{"compound": "clean Si-Co-Si trilayer-terminated CoSi2(111)", "system": "surface Co atom (bonded to 7 Si, and to P of the adsorbate; 0.4 Å below the adsorbate-free surface's top heavy atom) beside intact adsorbed PH3, coverage = 0.91/nm2", "method": "PBEsol ΔSCF on r²SCAN+rVV10 geometries", "remark": "its lab check passed, but had no case like this; its calibration, in a metal, may not carry over", "core-level Co 2p3/2 binding energy (from the Fermi level, calibrated to one measured line) [eV]": 778.64}
{"compound": "Ir(111)-(2×2) with 0.25 ML of O in fcc sites", "system": "Co atom (in C10H10Co2O4; bonded to 3 C and Co, and to 4 Ir of the surface) of reacted dicobalt hexacarbonyl tert-butylacetylene (split into C10H10Co2O4 (on Ir), CO (on Ir and O) and CO2 (with O from the slab, with no bond to the surface)), coverage = 0.98/nm2", "method": "PBEsol ΔSCF on r²SCAN+rVV10 geometries", "remark": "its lab check passed, but had no case like this; its calibration, in a metal, may not carry over; other products may be lower; less sure for a transition metal in a compound", "core-level Co 2p3/2 binding energy (from the Fermi level, calibrated to one measured line) [eV]": 778.93}
{"compound": "bare Co(0001)", "system": "surface Co atom (bonded to 9 Co, and to C and O of the adsorbate; 0.1 Å above the adsorbate-free surface's top heavy atom) beside intact adsorbed MeCHO, coverage 1.19 per nm²", "method": "r²SCAN ΔSCF on r²SCAN+rVV10 geometries", "remark": "its calibration, in a metal, may not carry over; about the mean of a spin-split line", "core-level Co 2p3/2 binding energy (from the Fermi level, calibrated to one measured line) [eV]": 778.42}
{"compound": "a-SiO2 with OH coverage of 4.1 nm⁻²", "system": "Co atom (in a molecule with no bond to the surface; bonded to 7 C) of intact adsorbed CoCp(CO)2, coverage = 0.69/nm2", "method": "PBEsol ΔSCF on r²SCAN+rVV10 geometries", "remark": "its lab check passed, but had no case like this; one small patch, and a learned potential made the glass; the surface is metastable, as it has a lower form; its calibration, in a metal, may not carry over; less sure for a transition metal in a compound", "core-level Co 2p3/2 binding energy (from the vacuum level of the adsorbate-free surface, calibrated to one measured line) [eV]": 786.20}
{"compound": "bare Mo(110)", "system": "Co atom (in C5H5Co; bonded to 5 C, and to 4 Mo of the surface) of the adsorbed product of the step Co(C5H5)(CO)* → Co(C5H5)* + CO* (earlier: CoCp(CO)2 dissociates at its bond to CO), coverage 0.89 per nm²", "method": "r²SCAN ΔSCF on r²SCAN+rVV10 geometries", "remark": "its lab check passed, but had no case like this; its calibration, in a metal, may not carry over; the product may have lower forms; less sure for a transition metal in a compound", "core-level Co 2p3/2 binding energy (from the Fermi level, calibrated to one measured line) [eV]": 778.59}
{"compound": "clean Rh(111) surface", "system": "Co atom (in C10H10Co2O4; bonded to 4 C, and to 3 Rh of the surface) of reacted dicobalt hexacarbonyl tert-butylacetylene (split into C10H10Co2O4 (on Rh) and 2 × CO (on Rh)), coverage = 1.01/nm2", "method": "PBEsol ΔSCF on r²SCAN+rVV10 geometries", "remark": "its lab check passed, but had no case like this; its calibration, in a metal, may not carry over; other products may be lower; less sure for a transition metal in a compound", "core-level Co 2p3/2 binding energy (from the Fermi level, calibrated to one measured line) [eV]": 778.82}